Computed values

- InAuAs$_{2}$ (P2/m): HSE03 calculated energy band gap 0.00 eV
- Ba$_{3}$Ti$_{2}$SnO$_{9}$ (P-3m1): rigid-ion Morse (force field) single-crystal elastic constant C44 77.78 GPa, Poisson's ratio ν$_{H}$ in the Hill approximation 0.267, v$_{L}$ (polycrystal) 6.553 km s⁻¹, S-wave velocity of the polycrystalline material 3.698 km s⁻¹, Debye temperature Θ$_{D}$ from the average sound velocity 518.0 K
- Ca$_{3}$Hf$_{2}$PbO$_{9}$ (P-3m1): SevenNet-l3i5 (machine-learned potential) heat of formation -2.67 eV atom⁻¹
- Zr$_{6}$Nb (R-3): PBEsol compression modulus 99 GPa